DFT results

With transition-state theory on optB88-vdW//r²SCAN+rVV10 (no better than guessing on published processes), we obtain for the initial uptake of MoCl5 after the inhibitor 3-hexyne (100 Pa; a full layer wherever it stays) on bare Mo(110) versus AlN(0001), with NH2 on three in four of the top Al atoms and NH3 on the rest (precursor at 10 Pa) (remark: r2SCAN+rVV10 missed its lab check on sticking probabilities; first steps on ideal surfaces, not a film's selectivity; this approach missed its lab check on selectivity; uptake on AlN may be too low; uptake on Mo(110) is rough) a log10 of the uptake rate ratio of Mo(110) to AlN at 250 °C of 2.1.